PBEsol run on Sr4SbPBr2 (I-4m2) finished: computed smallest valence-to-conduction band gap at the same k-point = 1.058 eV
AM05 run on Ge3SiO8 (Immm) finished: computed smallest valence-to-conduction band gap at the same k-point = 2.521 eV
HSE06 run on HgCdSe2 (R3m) finished: computed smallest valence-to-conduction band gap at the same k-point = 0.449 eV
LDA run on Na2Pb2S3 (C2/m) finished: computed smallest valence-to-conduction band gap at the same k-point = 1.048 eV